DFT results

Cu₂O(100) with 5.6 bridging OH/nm² (model of native copper oxide), reaction Ru(cymene)(chd) → C16H21Ru* + H* (by C-H scission; Ru(cymene)(chd) = (1,3-cyclohexadiene)(p-cymene)ruthenium), surface cell area 1.43 nm²
functional: optB88-vdW//r²SCAN+rVV10
remark: r2SCAN+rVV10 missed its lab check on barriers; a lower path may exist
ΔE‡ relative to the separated reactants: 0.27 eV

amorphous Si3N4 with 4.3 NH2 and 4.3 NH per nm², reaction Mo(CO)6 → MoC6O6(NH2)* (in which the surface's Si-N bond parts, with what it took from the surface in brackets) at a full inhibitor layer of acetylacetone (enol) (bound by Hacac + NH2* → C5H7O2* + NH3; 3.4 per nm²), less one molecule per cell,, 1.16 nm² cell
functional: ωB97M-V//r²SCAN+rVV10
remark: not checked against measurements; an unconfirmed saddle; its edge-sharing tetrahedra may be unusually reactive; one patch of a glass that a learned potential made; the slab has a lower form
ΔE‡ relative to the separated reactants: 1.17 eV
activation energy E_a referenced to the adsorbed state: 1.89 eV
shift of the transition-state energy by the inhibitor, inhibited less uninhibited surface, each at its best site: 0.00 eV

AlN(0001) with 3/4 ML NH₂ and 1/4 ML NH₃ on the top-layer Al atoms, reaction N-H* + MoOF4 → N-MoF4(OH)*, surface cell area 1.00 nm²
functional: rev-vdW-DF2//r²SCAN+rVV10
remark: r2SCAN+rVV10 missed its lab check on barriers; a lower path may exist; other bonds change too; the polar slab has an unscreened field
ΔE‡ relative to the separated reactants: -0.14 eV

clean W(110) surface, reaction [S]* + TaCl5 → Cl* + [S]TaCl4* at a full inhibitor layer of butanethiol (bound by BuSH → C4H9* + S* + ½ H2; 2.7 per nm²), surface cell area 1.48 nm²
functional: r²SCAN+rVV10
remark: not checked against measurements; an unconfirmed saddle
ΔE‡ relative to the separated reactants: 0.25 eV
activation energy E_a referenced to the adsorbed state: 1.10 eV

amorphous Al₂O₃ with 7.2 OH/nm², reaction [C5H5N]* + Mo(CO)6 → [C5H5N]Mo(CO)5* + CO at a full inhibitor layer of pyridine (bound by pyridine → pyridine*; 0.9 per nm²), surface cell area 1.11 nm²
functional: HSE06-D3(BJ)//r²SCAN+rVV10
remark: not checked against measurements; from a constrained structure, not a true saddle; one patch of a glass that a learned potential made; the slab has a lower form
ΔE‡ relative to the separated reactants: 1.40 eV
activation energy E_a referenced to the adsorbed state: 2.39 eV

clean Al0.25Ga0.75N(10-10), reaction NH3(g) → NH2* + H* (dissociative adsorption; NH2 goes to the Ga atom and H to the N atom) at two bonded surface atoms (bare Ga and bare N), 1.29 nm² cell
functional: RPBE//r²SCAN+rVV10
remark: r2SCAN+rVV10 missed its lab check on barriers; one random arrangement of the alloy
ΔE_TS with reactants at infinite separation as reference: -0.26 eV
barrier for the reverse reaction: 1.28 eV

amorphous TiO₂ with 4.1 OH/nm², reaction [C2H5O]* + MoCl5 → Cl* + [C2H5O]MoCl4 at a full inhibitor layer of ethanol (bound by EtOH + OH* → C2H5O* + H2O; 4.1 per nm²), less one molecule per cell,, surface cell area 1.46 nm²
functional: r²SCAN+rVV10
remark: not checked against measurements; from a constrained structure, not a true saddle; one patch of a glass that a learned potential made; the products lie above the transition state
ΔE‡ relative to the separated reactants: -1.06 eV

hydroxylated monoclinic ZrO2(-111), with 4.5 bridging OH per nm², reaction O-H* + Ru(tmm)(CO)3 → O-Ru(CO)3(tmm·H)* (Ru(tmm)(CO)3 = tricarbonyl(trimethylenemethane)ruthenium) at a full inhibitor layer of acetic acid (bound by AcOH + OH* → C2H3O2* + H2O; 4.5 per nm²), less one molecule per cell,, 1.33 nm² cell
functional: optB88-vdW//r²SCAN+rVV10
remark: not checked against measurements
ΔE‡ relative to the separated reactants: 0.87 eV
activation energy E_a referenced to the adsorbed state: 1.91 eV
shift of the transition-state energy by the inhibitor, inhibited less uninhibited surface, each at its best site: 0.74 eV
final-state energy with products adsorbed, relative to reactants at infinite separation: -0.01 eV

amorphous HfO₂ with 6.7 OH/nm², reaction O-H* + HfCp2Cl2 → O-Hf(C5H5)2Cl* + HCl (HfCp2Cl2 = dichlorobis(cyclopentadienyl)hafnium) at a full inhibitor layer of aniline (bound by aniline + OH* → C6H6N* + H2O; 4.2 per nm²), less one molecule per cell,, surface cell area 1.19 nm²
functional: rev-vdW-DF2//r²SCAN+rVV10
remark: not checked against measurements; from a constrained structure, not a true saddle; one patch of a glass that a learned potential made
ΔE‡ relative to the separated reactants: 1.00 eV
activation energy E_a referenced to the adsorbed state: 1.77 eV
shift of the transition-state energy by the inhibitor, inhibited less uninhibited surface, each at its best site: 1.34 eV

clean Cu(111) surface, reaction HfCl4 → HfCl3* + Cl* at a full inhibitor layer of butanethiol (bound by BuSH → C4H9S* + ½ H2; 6.1 per nm²), surface cell area 1.48 nm²
functional: optB88-vdW//r²SCAN+rVV10
remark: not checked against measurements; a higher saddle may lie on the way; an inhibitor lifts off the surface, over an unknown barrier; includes a rearrangement of the surface; the inhibitors move aside, over an unknown barrier
ΔE‡ relative to the separated reactants: 1.74 eV
activation energy E_a referenced to the adsorbed state: 2.18 eV
shift of the transition-state energy by the inhibitor, inhibited less uninhibited surface, each at its best site: 2.45 eV

amorphous SiO₂ with 4.1 OH/nm², reaction O-[C3H9Si]* + Hf(NEtMe)4 → O-Hf(NEtMe)3* + [C3H9Si]NEtMe (Hf(NEtMe)4 = tetrakis(ethylmethylamido)hafnium) at a full inhibitor layer of (dimethylamino)trimethylsilane (bound by SiMe3(NMe2) + H* → SiC3H9* + C2H7N; 2.8 per nm²), less one molecule per cell,, surface cell area 1.45 nm²
functional: rev-vdW-DF2//r²SCAN+rVV10
remark: not checked against measurements; one patch of a glass that a learned potential made; the slab has a lower form
ΔE‡ relative to the separated reactants: 1.74 eV
activation energy E_a referenced to the adsorbed state: 2.49 eV
final-state energy with products adsorbed, relative to reactants at infinite separation: 0.26 eV

bare TiN(100), reaction Ru(EtCp)(dmpd) → Ru(dmpd)* + EtCp* (Ru(EtCp)(dmpd) = (2,4-dimethylpentadienyl)(ethylcyclopentadienyl)ruthenium) at a full inhibitor layer of acetylacetone (enol) (bound by Hacac → C5H7O2* + ½ H2; 3.4 per nm²), 1.78 nm² cell
functional: r²SCAN+rVV10
remark: not checked against measurements; a surface atom is drawn up, over an unknown barrier; from a constrained structure, not a true saddle; its electronic state is in doubt
ΔE‡ relative to the separated reactants: 4.81 eV
activation energy E_a referenced to the adsorbed state: 5.41 eV
shift of the transition-state energy by the inhibitor, inhibited less uninhibited surface, each at its best site: 4.54 eV

clean Co(0001) surface, reaction Ru(EtCp)2 → C14H17Ru* + H* (by C-H scission; Ru(EtCp)2 = bis(ethylcyclopentadienyl)ruthenium) at a full inhibitor layer of acetylacetone (enol) (bound by Hacac → C5H7O2* + ½ H2; 2.7 per nm²), less one molecule per cell,, surface cell area 1.47 nm²
functional: rev-vdW-DF2//r²SCAN+rVV10
remark: not checked against measurements; an unconfirmed saddle; the inhibitors move aside, over an unknown barrier
ΔE‡ relative to the separated reactants: -0.09 eV
activation energy E_a referenced to the adsorbed state: 0.75 eV
shift of the transition-state energy by the inhibitor, inhibited less uninhibited surface, each at its best site: 0.30 eV

hydrogenated amorphous silicon carbonitride (SiCN:H) with 39% H (modelled as Si36N22C28H54), reaction Si-N + HF → Si-F + H-N of one molecule with one Si-N bond, at one 1.73 Å bond picked as typical, with the attacked Si bonded to 1 H and 3 N, and the leaving N to 3 Si at angles of 100° and 131° to the bond
functional: PBE0-D3(BJ) on r²SCAN+rVV10 geometries
remark: barely checked against measurements; the glass is a bond-switching model; probably about 0.2 eV too low, to judge by coupled cluster on molecules; the attacked bond doesn't fully break; a higher saddle may lie on the way
saddle-point energy (isolated molecule + pristine glass taken as zero): 0.89 eV
activation energy relative to the molecule's lowest-energy state next to the bond: 1.40 eV

clean Ru(0001) surface, reaction HfCp(NMe2)3 → Hf(C5H5)(NMe2)2* + NMe2* (HfCp(NMe2)3 = (cyclopentadienyl)tris(dimethylamido)hafnium) at a full inhibitor layer of trimethylamine (bound by NMe3 → C3H8N* + ½ H2; 3.2 per nm²), less one molecule per cell,, surface cell area 1.57 nm²
functional: optB88-vdW//r²SCAN+rVV10
remark: not checked against measurements; an unconfirmed saddle; the inhibitors move aside, over an unknown barrier
ΔE‡ relative to the separated reactants: 1.03 eV
activation energy E_a referenced to the adsorbed state: 2.22 eV
shift of the transition-state energy by the inhibitor, inhibited less uninhibited surface, each at its best site: 2.73 eV

amorphous H₁₂Si₁₀₈ (a-Si:H, 10 at.% H), reaction Si-Si + NH3 → Si-NH2 + H-Si of one molecule with one Si-Si bond, average of 3 typical bonds
functional: r²SCAN+rVV10
remark: barely checked against measurements; a learned potential made the glass; some cells of the glass have a lower form; probably about 0.2 eV too low, to judge by coupled cluster on molecules; many such bonds gave no path; at some sites a higher saddle may lie on the way
saddle-point energy (isolated molecule + pristine glass taken as zero): 3.61 eV

amorphous MoO₃ with an OH density of 4.1 nm⁻², as a model of native Mo oxide, reaction MoCl5 → MoCl4* + Cl* at a full inhibitor layer of aniline (bound by aniline + OH* → C6H6N* + H2O; 2.7 per nm²), surface cell area 1.46 nm²
functional: HSE06-D3(BJ)//r²SCAN+rVV10
remark: not checked against measurements; a structure isn't fully relaxed; from a constrained structure, not a true saddle; one patch of a glass that a learned potential made
ΔE‡ relative to the separated reactants: -1.03 eV
activation energy E_a referenced to the adsorbed state: 0.22 eV
shift of the transition-state energy by the inhibitor, inhibited less uninhibited surface, each at its best site: -0.61 eV

amorphous Ta₂O₅ with 4.7 OH/nm², reaction O-[C4H12NSi]* + Hf(NMe2)4 → O-Hf(NMe2)3* + [C4H12NSi]NMe2 (Hf(NMe2)4 = tetrakis(dimethylamido)hafnium) at a full inhibitor layer of bis(dimethylamino)dimethylsilane (bound by SiMe2(NMe2)2 + H* → SiC4H12N* + C2H7N; 3.1 per nm²), less one molecule per cell,, surface cell area 1.27 nm²
functional: HSE06-D3(BJ)//r²SCAN+rVV10
remark: not checked against measurements; from a constrained structure, not a true saddle; one patch of a glass that a learned potential made; other bonds change too; the slab has a lower form; the true top may be higher
ΔE‡ relative to the separated reactants: 0.60 eV
activation energy E_a referenced to the adsorbed state: 1.56 eV

organosilicate glass (SiCOH) with CH2 as a quarter of its bridges (modelled as Si32C16O48H32), reaction Si-O + H2O → Si-OH + H-O of one molecule with one Si-O bond, at one 1.62 Å bond picked for a low product, with the attacked Si bonded to 4 O, and the leaving O to 2 Si at an angle of 162° to the bond
functional: PBE0-D3(BJ) on r²SCAN+rVV10 geometries
remark: barely checked against measurements; the glass is a bond-switching model; probably about 0.2 eV too low, to judge by coupled cluster on molecules
saddle-point energy (isolated molecule + pristine glass taken as zero): 1.03 eV
activation energy relative to the molecule's lowest-energy state next to the bond: 1.32 eV

a-SiN:H ([H] = 20 at.%, cell composition Si₄₄N₆₂H₂₆), reaction Si-N + H2S → Si-SH + H-N of one molecule with one Si-N bond, for one typical Si–N bond of length 1.77 Å, Si bound to 1 H and 3 N, departing N bound to 3 Si, Si–N–Si angles of 106° and 126° to this bond
functional: r²SCAN+rVV10
remark: barely checked against measurements; the glass is a bond-switching model; other bonds change too; probably about 0.2 eV too low, to judge by coupled cluster on molecules; the highest of 2 saddles; a higher saddle may lie on the way
saddle-point energy (isolated molecule + pristine glass taken as zero): 2.29 eV
activation energy relative to the molecule's lowest-energy state next to the bond: 0.97 eV

SiCO glass without hydrogen (carbon content 9 at.%, represented by Si₄₂C₁₀O₆₄), reaction Si-C + HF → Si-F + H-C of one molecule with one Si-C bond, at a 1.89 Å scissile bond chosen as representative, where the attacked silicon has 3 O and 1 C ligands and the leaving carbon binds 4 Si, its other bonds at 107°, 114° and 117° to this one
functional: rev-vdW-DF2 on r²SCAN+rVV10 geometries
remark: barely checked against measurements; the glass is a bond-switching model; probably about 0.2 eV too low, to judge by coupled cluster on molecules
saddle-point energy (isolated molecule + pristine glass taken as zero): 1.98 eV
activation energy relative to the molecule's lowest-energy state next to the bond: 2.26 eV

methyl-terminated OSG (SiCOH) with Me/Si ≈ 0.33 (Si₃₀C₁₀O₅₅H₃₀ cell), reaction Si-O + NH3 → Si-NH2 + H-O of one molecule with one Si-O bond, for one representative 1.62 Å Si–O bond, attacked Si coordinated by 4 O, leaving O by 2 Si, Si–O–Si angle 137°
functional: rev-vdW-DF2 on r²SCAN+rVV10 geometries
remark: barely checked against measurements; the glass is a bond-switching model; probably about 0.2 eV too low, to judge by coupled cluster on molecules
saddle-point energy (isolated molecule + pristine glass taken as zero): 1.58 eV
activation energy relative to the molecule's lowest-energy state next to the bond: 1.80 eV

amorphous SiOCN with 11 at.% H (Si₄₀O₄₀N₁₈C₁₀H₁₄ model), reaction Si-O + H2O → Si-OH + H-O of one molecule with one Si-O bond, for cleavage of one typical 1.66 Å bond between the Si under attack (bound to 2 O, 1 N, 1 C) and the departing O (bound to 2 Si, bond angle 120°)
functional: r²SCAN on r²SCAN+rVV10 geometries
remark: barely checked against measurements; the glass is a bond-switching model; probably about 0.2 eV too low, to judge by coupled cluster on molecules; the attacked bond doesn't fully break
saddle-point energy (isolated molecule + pristine glass taken as zero): 1.70 eV
activation energy relative to the molecule's lowest-energy state next to the bond: 2.01 eV

clean Mo(110) surface, reaction Mo(CO)6 → Mo(CO)5* + CO* at a full inhibitor layer of 1-hexyne (bound by BuCCH → C6H9* + ½ H2; 5.9 per nm²), surface cell area 1.54 nm²
functional: rev-vdW-DF2//r²SCAN+rVV10
remark: not checked against measurements; from a constrained structure, not a true saddle
ΔE‡ relative to the separated reactants: 5.65 eV
activation energy E_a referenced to the adsorbed state: 5.92 eV
shift of the transition-state energy by the inhibitor, inhibited less uninhibited surface, each at its best site: 10.27 eV

borophosphosilicate glass with three B and two P to 14 Si (modelled as Si28B6P4O75), reaction Si-O + H2 → Si-H + H-O of one molecule with one Si-O bond, at one 1.62 Å bond picked as typical, with the attacked Si bonded to 4 O, and the leaving O to 2 Si at an angle of 136° to the bond
functional: PBE0-D3(BJ) on r²SCAN+rVV10 geometries
remark: barely checked against measurements; the glass is a bond-switching model; probably about 0.2 eV too low, to judge by coupled cluster on molecules
saddle-point energy (isolated molecule + pristine glass taken as zero): 2.51 eV
activation energy relative to the molecule's lowest-energy state next to the bond: 2.33 eV

amorphous SiBCN with 8 at.% H (Si₂₈B₂₄N₅₄C₈H₁₀ model), reaction Si-C + H2O → Si-OH + H-C of one molecule with one Si-C bond, at a typical Si–C linkage of 1.9 Å, target Si bonded to 2 N and 2 C, leaving C to 2 B and 2 Si, with Si–C–X angles of 95°, 115° and 130°
functional: r²SCAN on r²SCAN+rVV10 geometries
remark: barely checked against measurements; the glass is a bond-switching model; other bonds change too; this glass's gap and easiest reactions may be those of defects; probably about 0.2 eV too low, to judge by coupled cluster on molecules; the attacked bond doesn't fully break
saddle-point energy (isolated molecule + pristine glass taken as zero): 2.50 eV
activation energy relative to the molecule's lowest-energy state next to the bond: 2.57 eV